orthorhombic chromium boride (Cr2B3) (space group No. 63), (1 3 1) face, B termination above CrB2 | r²SCAN | direction-averaged surface stress (tensile positive) 4.5 N/m
orthorhombic Cu3AsS4 (space group No. 31), (1 0 0) face, CuAsS2 termination above Cu2S2 and, on the other side, Cu2S2 termination above CuAsS2 | r²SCAN | average surface energy 0.33 J/m^2 | azimuthally averaged mean surface stress (tensile > 0) 0.6 N/m
hexagonal terbium cobalt boride (Tb3Co11B4) (space group No. 191), (10-11) face, Co termination above TbCo3B | r²SCAN | work function 3.99 eV
monoclinic zinc rhodium fluoride (ZnRhF5) (space group No. 15), lithium substitutional on zinc | r2SCAN with HSE06 band edges (remark: further charges may be stable) | zero-phonon energy for electron capture at a centre of charge 0 1.85 eV | relaxation energy E_rel (electron capture, initial charge 0) 0.88 eV | average vibrational quantum for electron capture by a centre of charge 0 64 meV | lower-bound Huang-Rhys factor for capture of an electron by the defect with charge 0 13.9 | classical electron capture barrier ΔE_b (initial charge 0) 0.26 eV | PL peak position for radiative electron capture by the 0 charge state 0.97 eV
ZrP2O6F2 (space group P-3m1), (0001) surface, ending in F over P, from the bulk band edges | r2SCAN+rVV10 | VBM depth below vacuum 8.30 eV
hexagonal intermetallic ErAgPb (space group No. 189), (10-10) face, Pb termination above Er | r²SCAN | work function 4.23 eV
tetragonal strontium sulfide (Sr2S) (space group No. 129) | r2SCAN+rVV10 | enthalpy of formation -1.58 eV/atom
Ag4P2S7 (space group C2/c), Cl on S's site, site 8f at 0.0 0.37 0.6 | r2SCAN with HSE06 band edges | emission FWHM at 300 K for electron capture in charge state 0 0.54 eV
Cs3B6H12Se4Br (space group P63mc), (11-20) surface, ending in Cs over 2 H and B2H2Se, from the bulk band edges | r²SCAN | electron affinity χ 0.03 eV
tetragonal intermetallic LuCr4Al8 (space group No. 139), (1 0 0) face, LuAl4 termination above Al | r²SCAN | work function 4.37 eV
monoclinic LiTlNd2Mo4O16 (space group No. 15), vacancy on the oxygen sublattice, 8f site at (0.23, 0.16, 0.87) | r2SCAN with HSE06 band edges | ZPL position for hole capture by a center of charge +1 1.91 eV | lattice relaxation energy for hole capture by the +1 charge state 0.98 eV | mean energy of the phonons coupled to hole capture by a centre of charge +1 71 meV | classical hole capture barrier from the configuration coordinate diagram (initial charge +1) 0.22 eV | emission peak energy for radiative hole capture in charge state +1 0.93 eV | full width at half maximum of the emission band at 300 K for hole capture at charge +1 0.66 eV
edgarbaileyite (Hg6Si2O7), vacancy on the oxygen sublattice, Wyckoff 4i, x = 0.19, y = 0, z = 0.88, at equilibrium with the decomposition phases | r2SCAN with HSE06 band edges (remark: further charges may be stable) | formation energy in the +2 charge state with the Fermi level at the valence band maximum 1.10 eV | formation energy in the +1 charge state with the Fermi level at the valence band maximum 2.19 eV | formation energy in the 0 charge state with the Fermi level at the valence band maximum 2.67 eV | formation energy in the -2 charge state with the Fermi level at the valence band maximum 7.01 eV